When the reaction cymene* + O* → cyclo[C(CH(CH2)(CH3))CHCHC(CH3)CHCH]* + OH* on Ru(10-15) (cymene: p-cymene) is calculated with r2SCAN+rVV10//rev-vdW-DF2 (remark: the same calculation in rev-vdW-DF2 missed its lab check), the activation barrier from the separately adsorbed reactants is 1.57 eV.
We ran RPBE//rev-vdW-DF2 on the reaction MoO2Cl2* + H* → MoO2Cl* + HCl* on Mo(110) precovered with 10.7 H per nm² (1.12 nm² cell) (remark: the layer rearranges into a higher form than its reference, and a lower one may exist; it may split as it lands; only an estimate, as no saddle converged) and found that its activation barrier from the separately adsorbed reactants is 1.69 eV.